Br trapped at a vacancy of Mo in Mo3Si [Pm-3n] was studied in PBEsol on rescaled r2SCAN geometries (remark: not checked against measurements; the small cell strains the interstitial, raising its energy), where its log10 of the vacancy concentration per host atom required to trap 50% of the Br at 100 °C equals -101.0, its log10 of the vacancy concentration per host atom required to trap 50% of the Br at 400 °C equals -56.3 and its log10 of the vacancy concentration per host atom required to trap 50% of the Br at 800 °C equals -35.7.
Within r2SCAN+rVV10 on rescaled r2SCAN geometries, Br at a vacancy trap on the N sublattice of Ti2N [P4_2/mnm] (remark: not checked against measurements) is found to have a log10 of the vacancy concentration per host atom required to trap 50% of the Br at 100 °C of -24.1, a log10 of the vacancy concentration per host atom required to trap 50% of the Br at 400 °C of -13.2 and a log10 of the vacancy concentration per host atom required to trap 50% of the Br at 800 °C of -8.0.